The (100) surface of tetragonal barium platinum arsenide BaPt2As2 in No. 139 (8.9 Å film) was studied in vdW-DF3-opt2 (remark: doubtful), where its mean density of states in a window of roughly ±0.2 eV centred on E_F equals 0.336 states/eV per atom.
Within r2SCAN meta-GGA, the (100) surface of tetragonal intermetallic Pt2CuZn in No. 139 (4.0 Å film) is found to have a mean density of states in a window of roughly ±0.2 eV centred on E_F of 0.596 states/eV per atom.
The (110) surface of orthorhombic intermetallic ScZr2Bi in No. 63 (8.3 Å film) was studied in r2SCAN meta-GGA, where its mean density of states in a window of roughly ±0.2 eV centred on E_F equals 1.217 states/eV per atom.
Within DFT (PBEsol), the (110) surface of orthorhombic zirconium ruthenium oxide Zr3RuO in No. 63 (9.4 Å film) is found to have a mean density of states in a window of roughly ±0.2 eV centred on E_F of 0.790 states/eV per atom.
tetragonal gadolinium ruthenium silicide GdRuSi in No. 129 was studied in r2SCAN+SOC, where its mean density of states in a window of roughly ±0.2 eV centred on E_F equals 0.542 states/eV per atom, its maximum spin magnetic moment on a single atom equals 6.938 Bohr magnetons and its largest orbital moment magnitude on any atom equals 0.018 Bohr magnetons.
Within BEEF-vdW, the (11-20) surface of VGe2 in P6222 (4.0 Å film) is found to have a mean density of states in a window of roughly ±0.2 eV centred on E_F of 0.725 states/eV per atom.
The (100) surface of tetragonal barium zinc aluminum silicide BaZnAlSi2 in No. 119 (4.4 Å film) was studied in DFT (PBEsol), where its mean density of states in a window of roughly ±0.2 eV centred on E_F equals 0.756 states/eV per atom.
tetragonal intermetallic IrPdZnSn in No. 119 was studied in DFT-LDA, where its mean density of states in a window of roughly ±0.2 eV centred on E_F equals 0.353 states/eV per atom and its mean magnitude of the group velocity on the Fermi surface equals 6.983 10⁵ m/s.
A sheet of AgSb2F12 in P-1 (2 layers) was studied in DFT-LDA, where its mean density of states in a window of roughly ±0.2 eV centred on E_F equals 0.367 states/eV per atom.
Within DFT (PBEsol), a (100) film of intermetallic ScAu8Ag2 (about 14 Å thick (on the ordered crystal's own axes), with Li for the outermost Ag) (remark: doubtful) is found to have a mean density of states in a window of roughly ±0.2 eV centred on E_F of 0.264 states/eV per atom.
A sheet of rhombohedral titanium monofluoride in No. 166 (1 layer) was studied in HSE06+D3(BJ), where its mean density of states in a window of roughly ±0.2 eV centred on E_F equals 0.266 states/eV per atom.
Within HISS, a (100) film of intermetallic FePd2Cu (about 8 Å thick ({110} on the underlying tetragonal axes), with Ni for the outermost Cu) (remark: doubtful: the cells may be in different spin or electronic states, so their differences needn't come from the stated change) is found to have a mean density of states in a window of roughly ±0.2 eV centred on E_F of 0.212 states/eV per atom, a spin polarisation near the Fermi level of -2.41 % and a maximum spin magnetic moment on a single atom of 3.615 Bohr magnetons.